First-principles data

* Cr3Ni2Rh6 [P-1]: r2SCAN meta-GGA resistivity times mean free path along worst axis 18.4 ×10⁻¹⁶ Ω m²
* CaHfRh [P4/nmm]: r2SCAN meta-GGA resistivity times mean free path along worst axis 34.8 ×10⁻¹⁶ Ω m²
* NbV₆W₅ [#71]: r2SCAN meta-GGA resistivity times mean free path along worst axis 6.91 ×10⁻¹⁶ Ω m²
* Sr₃InO [#12]: r²SCAN+rVV10 resistivity times mean free path along worst axis 257 ×10⁻¹⁶ Ω m², spin polarisation of current -6 %
* V₂NiRh [#123]: r2SCAN meta-GGA resistivity times mean free path along worst axis 6.39 ×10⁻¹⁶ Ω m²
* Rh5Ir [P4/mmm]: r2SCAN meta-GGA resistivity times mean free path along worst axis 4.32 ×10⁻¹⁶ Ω m²
* Ca₅Au₃ [#193]: r2SCAN meta-GGA resistivity times mean free path along worst axis 26.7 ×10⁻¹⁶ Ω m²
* Sc₃TaRh₄ [#123]: r2SCAN meta-GGA resistivity times mean free path along worst axis 14.9 ×10⁻¹⁶ Ω m²